Computed values

post-reaction complex for the gas-phase ligand metathesis TiCl4 + AlH(CH3)2 → TiHCl3 + Al(CH3)2Cl, 2S+1 = 1
functional: PW6B95-D3(BJ)//ωB97X-D3(BJ)
remark: not checked against measurements
enthalpy at 298 K relative to the separated reactants: -83.6 kJ/mol

product complex (PC) for the silylation Al(CH3)2Cl(g) + Si2H6(g) → Al(SiH3)(CH3)2(g) + SiH3Cl(g), 2S+1 = 1
functional: PBE0-D3(BJ)//ωB97X-D3(BJ)
remark: not checked against measurements
enthalpy at 298 K relative to the separated reactants: 50.7 kJ/mol

intermediate in the gas-phase ligand-exchange reaction In(CH3)3 + Al(C2H5)3 → In(C2H5)(CH3)2 + Al(C2H5)2(CH3), singlet state, old and new bonds both present
functional: r2SCAN-D4//ωB97X-D3(BJ)
remark: not checked against measurements
enthalpy at 298 K relative to the separated reactants: -69.1 kJ/mol

the reactant complex of the gas-phase oxidative addition Rh(EtCp) + NH3 → RhH(EtCp)(NH2), triplet
functional: ωB97M-V//ωB97X-D3(BJ)
remark: not checked against measurements
enthalpy at 298 K relative to the separated reactants: -100.2 kJ/mol

reactant complex of the gas-phase protolysis Rh(Me-amd)(CO)2 + HI → RhI(CO)2 + HMe-amd, singlet; HMe-amd: N,N'-dimethylacetamidine, Me-amd: N,N'-dimethylacetamidinate
functional: PBE0-D3(BJ)//ωB97X-D3(BJ)
remark: not checked against measurements
enthalpy at 298 K relative to the separated reactants: -44.9 kJ/mol

pre-reaction complex of the gas-phase ligand exchange AlCl3 + SiH(CH3)3 → AlHCl2 + SiCl(CH3)3, 2S+1 = 1
functional: PBE0-D3(BJ)//ωB97X-D3(BJ)
remark: not checked against measurements
enthalpy at 298 K relative to the separated reactants: -65.0 kJ/mol

the product complex of the gas-phase ligand exchange NbCl5 + Al(CH3)3 → Nb(CH3)Cl4 + Al(CH3)2Cl, singlet
functional: PBE0-D3(BJ)//ωB97X-D3(BJ)
remark: not checked against measurements
enthalpy at 298 K relative to the separated reactants: -118.9 kJ/mol

the product complex of the gas-phase ligand exchange Pt(CH3)2(CO)2 + BH3 → PtH(CH3)(CO)2 + BH2CH3, singlet
functional: PW6B95-D3(BJ)//ωB97X-D3(BJ)
remark: not checked against measurements
enthalpy at 298 K relative to the separated reactants: -103.7 kJ/mol

the product complex of the gas-phase ligand exchange TaI5 + Zn(C2H5)2 → Ta(C2H5)I4 + Zn(C2H5)I, singlet
functional: PW6B95-D3(BJ)//ωB97X-D3(BJ)
remark: not checked against measurements
enthalpy at 298 K relative to the separated reactants: -131.5 kJ/mol

reactant complex of the gas-phase protolysis MoH2Cp2 + HI → MoHCp2I + H2, 2S+1 = 1
functional: ωB97M-V//ωB97X-D3(BJ)
remark: not checked against measurements
enthalpy at 298 K relative to the separated reactants: -27.5 kJ/mol

pre-reactive complex of the abstraction TiBr4 + SiCl3 → TiBr3 + SiBrCl3 in the gas phase, calculated as a doublet
functional: PBE0-D3(BJ)//ωB97X-D3(BJ)
remark: not checked against measurements
enthalpy at 298 K relative to the separated reactants: -30.2 kJ/mol

product complex of the gas-phase ligand exchange MoO2Cl2 + Al(N(CH3)2)3 → MoO2(N(CH3)2)Cl + Al(N(CH3)2)2Cl, 2S+1 = 1
functional: r2SCAN-D4//ωB97X-D3(BJ)
remark: not checked against measurements
enthalpy at 298 K relative to the separated reactants: -225.1 kJ/mol

post-reaction complex for the gas-phase ligand metathesis MoO2I2 + Zn(C2H5)2 → MoO2(C2H5)I + Zn(C2H5)I, 2S+1 = 1
functional: PBE0-D3(BJ)//ωB97X-D3(BJ)
remark: not checked against measurements
enthalpy at 298 K relative to the separated reactants: -100.3 kJ/mol

prereaction adduct in the vapor-phase silylation CuCl + Si2H6 → Cu(SiH3) + SiH3Cl, 2S+1 = 1
functional: PBE0-D3(BJ)//ωB97X-D3(BJ)
remark: not checked against measurements
enthalpy at 298 K relative to the separated reactants: -112.9 kJ/mol

intermediate in the gas-phase ligand-exchange reaction HfI4 + BH3 → HfHI3 + BH2I, singlet state, old and new bonds both present
functional: PW6B95-D3(BJ)//ωB97X-D3(BJ)
remark: not checked against measurements
enthalpy at 298 K relative to the separated reactants: -95.6 kJ/mol

product complex of the gas-phase reaction MoH2Cp2 + Si(NH2)4 → MoH(NH2)Cp2 + SiH(NH2)3, singlet; second reactant: a molecular model of an amino group; surface modeled: silicon nitride
functional: r2SCAN-D4//ωB97X-D3(BJ)
remark: not checked against measurements
enthalpy at 298 K relative to the separated reactants: 106.7 kJ/mol

prereactive complex for RuO4(g) + Si(NH2)(OSiH3)3(g) → RuO3(OSi(OSiH3)3)(NH2)(g), singlet; second reactant: a molecular model of an amino group on oxide; surface modeled: silicon oxynitride
functional: ωB97M-V//ωB97X-D3(BJ)
remark: not checked against measurements
enthalpy at 298 K relative to the separated reactants: -19.9 kJ/mol

reactant complex of the gas-phase insertion WH2Cp2 + SiCl2 → WH(SiHCl2)Cp2, 2S+1 = 1
functional: PW6B95-D3(BJ)//ωB97X-D3(BJ)
remark: not checked against measurements
enthalpy at 298 K relative to the separated reactants: -77.1 kJ/mol

prereaction adduct in the vapor-phase silylation CuI + Si2H6 → Cu(SiH3) + SiH3I, 2S+1 = 1
functional: PBE0-D3(BJ)//ωB97X-D3(BJ)
remark: not checked against measurements
enthalpy at 298 K relative to the separated reactants: -99.9 kJ/mol

an intermediate of the gas-phase addition VOCl3 + BH3 → VH(BH2O)Cl3, singlet, with both the old and the new bonds
functional: ωB97M-V//ωB97X-D3(BJ)
remark: not checked against measurements
enthalpy at 298 K relative to the separated reactants: -22.3 kJ/mol

pre-reaction complex of the gas-phase insertion SiH2I2 + SiH2 → SiH2ISiH2I, 2S+1 = 1
functional: ωB97M-V//ωB97X-D3(BJ)
remark: not checked against measurements
enthalpy at 298 K relative to the separated reactants: -70.6 kJ/mol

pre-reaction complex of the gas-phase insertion TaI5 + SiF2 → Ta(SiF2I)I4, 2S+1 = 1
functional: r2SCAN-D4//ωB97X-D3(BJ)
remark: not checked against measurements
enthalpy at 298 K relative to the separated reactants: -39.5 kJ/mol

intermediate in the gas-phase ligand-exchange reaction RuCl2(CO)3 + AlH3 → RuHCl(CO)3 + AlH2Cl, singlet state, old and new bonds both present
functional: PBE0-D3(BJ)//ωB97X-D3(BJ)
remark: not checked against measurements
enthalpy at 298 K relative to the separated reactants: -241.7 kJ/mol

the reactant complex of the gas-phase ligand exchange Cu(iPr-amd) + SiH3N(CH3)2 → Cu(N(CH3)2) + SiH3N(C(CH3)(NCH(CH3)2))(CH(CH3)2), singlet; iPr-amd: N,N'-diisopropylacetamidinate
functional: ωB97M-V//ωB97X-D3(BJ)
remark: not checked against measurements
enthalpy at 298 K relative to the separated reactants: -115.7 kJ/mol

complex formed between SiCl(CH3)3 and Si(OOH)(OSiH3)3 before they react in the gas phase to yield Si(CH3)3(OOSi(OSiH3)3) and HCl, singlet; second reactant: a molecular model of a hydroperoxide; surface modeled: silica
functional: r2SCAN-D4//ωB97X-D3(BJ)
remark: not checked against measurements
enthalpy at 298 K relative to the separated reactants: -28.2 kJ/mol

intermediate in the gas-phase ligand-exchange reaction WF6 + Al(CH3)2Cl → WClF5 + Al(CH3)2F, singlet state, old and new bonds both present
functional: ωB97M-V//ωB97X-D3(BJ)
remark: not checked against measurements
enthalpy at 298 K relative to the separated reactants: -21.5 kJ/mol

reactant complex of the gas-phase ligand exchange WOCl4 + SiH3N(CH3)2 → WO(N(CH3)2)Cl3 + SiH3Cl, 2S+1 = 1
functional: r2SCAN-D4//ωB97X-D3(BJ)
remark: not checked against measurements
enthalpy at 298 K relative to the separated reactants: -51.6 kJ/mol

reactant-side complex (gas-phase protolysis, NbF5 + N2H4 → Nb(NH2NH)F4 + HF), 2S+1 = 1
functional: PBE0-D3(BJ)//ωB97X-D3(BJ)
remark: not checked against measurements
enthalpy at 298 K relative to the separated reactants: -118.7 kJ/mol

pre-reaction complex of the gas-phase ligand exchange Rh(CH2CHCH2)(CO)2 + Zn(C2H5)2 → Rh(C2H5)(CO)2 + Zn(CH2CHCH2)(C2H5), 2S+1 = 1
functional: r2SCAN-D4//ωB97X-D3(BJ)
remark: not checked against measurements
enthalpy at 298 K relative to the separated reactants: -35.9 kJ/mol

post-reaction complex for the gas-phase ligand metathesis InF3 + AlCl3 → InClF2 + AlCl2F, 2S+1 = 1
functional: r2SCAN-D4//ωB97X-D3(BJ)
remark: not checked against measurements
enthalpy at 298 K relative to the separated reactants: -297.6 kJ/mol

pre-reactive complex of the abstraction TiBr4 + CH3 → TiBr3 + CH3Br in the gas phase, calculated as a doublet
functional: PW6B95-D3(BJ)//ωB97X-D3(BJ)
remark: not checked against measurements
enthalpy at 298 K relative to the separated reactants: -7.6 kJ/mol

gas-phase WF6 + SiCl3 abstraction product complex before separation into WF5 and SiCl3F, calculated as a doublet
functional: r2SCAN-D4//ωB97X-D3(BJ)
remark: not checked against measurements; strong spin-orbit coupling is left out
enthalpy at 298 K relative to the separated reactants: -129.7 kJ/mol